DFT results

## the first intermediate in the aqueous cleavage of the Si-As bond of SiF3-AsH2 (a cluster model of arsenic-doped silicon) by HF2⁻, 3 further explicit waters, etchant at 1 mol/L, associative path; at this point: adduct
B3LYP-D4/C-PCM results
internuclear distance of the scissile Si–As bond to the leaving group: 2.375 angstrom